Simulation summary

1. Cu1 Hg1 Li2 Sb2 (P3m1), 1/1 superlattice: PBE+D3(BJ) volume per atom 20.4 A^3/atom
2. C1 Mo1 N1 Ta2 W1 (P2/m), 2/2 superlattice: DFT-PBEsol volume per atom 12.8 A^3/atom
3. C4 Ta1 Ti1 V2 (P2/c), 2/2 superlattice: SevenNet-l3i5 (machine-learned potential) volume per atom 9.9 A^3/atom
4. Li1 S2 Sb1 (P4/mmm): revTPSS volume per atom 19.8 A^3/atom